Computed values

| crystal | symmetry | theory | remark | E_form [eV per atom] | experiment |
|---|---|---|---|---|---|
| HfO4S4Sn3 | Cmmm, orthorhombic | GGA-PBEsol | doubtful: it includes the strain energy of another functional's geometry | -1.12 | - |
| BiIn3O6 | R3 | MACE-MPA-0 (machine-learned potential) | - | -1.61 | - |
| Ge6Ni2Ru | P-3m1, trigonal | GGA-PBEsol | - | -0.18 | - |
| IrRu3 | R-3m, rhombohedral | GGA-PBEsol | doubtful: it includes the strain energy of another functional's geometry | 0.07 | - |
| Cl2Cu | P-3m1, trigonal | PBEsol+D3(BJ) | - | -0.53 | Cl2Cu (C2/m): formation enthalpy = -220.1 kJ/mol (298 K) |
| AlN | P63/mmc, hexagonal | rVV10 | - | -1.03 | AlN (P63mc): formation enthalpy = -76.1 kcal/mol (298 K, dissociation pressure) |
| Nb3ZrO8 | Cmmm | PW91 | doubtful: it includes the strain energy of another functional's geometry | -2.76 | - |
| C2TaV | P-6m2, hexagonal | SevenNet-l3i5 (machine-learned potential) | - | -0.30 | - |
| AlB4Co4In | Cmmm, orthorhombic | LAK | doubtful: it includes the strain energy of another functional's geometry | 0.04 | - |
| GeNiPt | Amm2, orthorhombic | GGA-PBEsol | - | -0.37 | - |
| MoW7 | P-4m2, tetragonal | r²SCAN | - | 0.11 | - |
| CSiZr2 | Pmm2, orthorhombic | LDA | doubtful: it includes the strain energy of another functional's geometry | -0.34 | - |